Calculated properties

formula, symmetry, functional, square root of the a-axis mean-square displacement of Pd at 298 K [Å], b-axis RMS displacement of Pd at 298 K [Å], "u_rms,∥c(Pd, 298 K) [Å]", square root of the a-axis mean-square displacement of Cl at 298 K [Å], b-axis RMS displacement of Cl at 298 K [Å], "u_rms,∥c(Cl, 298 K) [Å]"
Tl2Hg2PdCl8, C2/m, r2SCAN+rVV10, 0.128, 0.119, 0.130, 0.149, 0.187, 0.169